{"formula": "Cu11Nb6O26", "sg": "P-1, no. 2", "xc": "r2SCAN+U", "net magnetic moment μ [μB per atom]": 0.0}